DFT results

SevenNet-l3i5 (machine-learned potential) gives lithium zinc bromide (I-4, No. 82) a bulk modulus of 10 GPa.

hybrid DFT (HSE06) predicts that Ge1 Sn3 Zr8 (P422, No. 89) has a bulk modulus of 114 GPa.

SevenNet-l3i5 (machine-learned potential) predicts that Hf2 Mo1 (P-3m1, No. 164) has a bulk modulus of 129 GPa.

SevenNet-0+D3(BJ) (machine-learned potential) predicts that Al1 Ca2 O6 Sb1 (C2/m, No. 12) has a bulk modulus of 159 GPa.

DFT-PBEsol predicts that Cd1 Hg1 S4 Zn2 (Amm2, No. 38) has a bulk modulus of 69 GPa.

hybrid DFT (HSE06) predicts that Al2 Co1 Ni5 (I4/mmm, No. 139) (remark: doubtful) has a bulk modulus of 184 GPa.

PET-OMat-S (machine-learned potential) predicts that CsInCl2 (C2/c) (remark: doubtful: it relaxed to a cell whose proportions differ from the given one's by over 8%) has a bulk modulus of 8 GPa.

Stillinger-Weber (force field) predicts that Hg1 S1 Te3 Zn3 (R3m, No. 160) has a bulk modulus of 63 GPa.

MACE-MPA-0 (machine-learned potential) gives BaSrZnAsSb (Pm) a bulk modulus of 30 GPa.

DFT-PBEsol gives Cu2 Ru1 W1 (I-4m2, No. 119) a bulk modulus of 260 GPa.

DFT-PBEsol gives Na2 O6 Se1 Si1 (R3, No. 146) a bulk modulus of 102 GPa.

PET-MAD-S 1.6 (machine-learned potential) gives Ba1 Na2 P2 (I4/mmm, No. 139) a bulk modulus of 38 GPa.